* dissociation of adsorbed CH$_{4}$ into adsorbed CH$_{3}$ and H on Ru(10-11): harmonic transition-state theory on optB88-vdW//rev-vdW-DF2 (remark: the same calculation in rev-vdW-DF2 missed its lab check on barriers) base-10 logarithm of the forward reaction rate constant in s⁻¹ at 200 °C 6.1, base-10 logarithm of the forward reaction rate constant in s⁻¹ at 300 °C 7.1, base-10 logarithm of the forward reaction rate constant in s⁻¹ at 400 °C 7.7, log10 of the site-normalized backward rate constant in s⁻¹ at unit coverages, 300 °C 4.0, log10 of the probability of reaction per surface impingement from the gas at 300 °C -4.4
* dissociation of adsorbed SiHI$_{2}$ into adsorbed SiI$_{2}$ and H on Mo(111): harmonic transition-state theory on r2SCAN+rVV10//rev-vdW-DF2 (remark: the same calculation in rev-vdW-DF2 missed its lab check on barriers; the path may rise further; only an estimate, as no saddle converged; further bonds break past the saddle) base-10 logarithm of the forward reaction rate constant in s⁻¹ at 200 °C 12.2, base-10 logarithm of the forward reaction rate constant in s⁻¹ at 300 °C 12.2, base-10 logarithm of the forward reaction rate constant in s⁻¹ at 400 °C 12.2, log10 of the site-normalized backward rate constant in s⁻¹ at unit coverages, 300 °C 8.2